First-principles data

a free-standing (110) film of 6 cation layers cut from tetragonal (P42/nmc) HfO2, indexed on a 3.6 × 3.6 × 5.2 Å cell, at -3% biaxial strain, bare by r²SCAN+rVV10 (remark: not checked against measurements; it may have no barrier to the lower form; only metastable) -> effective coordination number in cation layer 1 (counted from the surface, mean of both faces) 4.9, effective coordination number in cation layer 2 (counted from the surface, mean of both faces) 6.7, effective coordination number in cation layer 3 (counted from the surface, mean of both faces) 7.1
free-standing (011) slab of polar orthorhombic (Pca21) Hf₀.₅Zr₀.₅O₂ with 8 cation layers, polar axis c, Hf and Zr in alternate planes, with 1 × (O replaced by N on the positive face and O replaced by F on the negative face) per 37 Å² cell by r²SCAN+rVV10 (remark: not checked against measurements) -> effective coordination number in cation layer 1 (counted from the polarization's positive face) 5.2, effective coordination number in cation layer 2 (counted from the polarization's positive face) 6.6, effective coordination number in cation layer 3 (counted from the polarization's positive face) 6.8, effective coordination number in cation layer 4 (counted from the polarization's positive face) 6.7, effective coordination number in cation layer 5 (counted from the polarization's positive face) 6.7, effective coordination number in cation layer 6 (counted from the polarization's positive face) 6.7
free-standing cubic (P4̄3m) ZrO₂(111) slab with 5 cation layers, with 2 × (O replaced by NH) on each face per 45 Å² cell by r²SCAN+rVV10 (remark: not checked against measurements; the film left that phase as it relaxed, and what it became depends on the search) -> effective coordination number in cation layer 1 (counted from the surface, mean of both faces) 6.3, effective coordination number in cation layer 2 (counted from the surface, mean of both faces) 7.1, effective coordination number in cation layer 3 (counted from the surface, mean of both faces) 6.9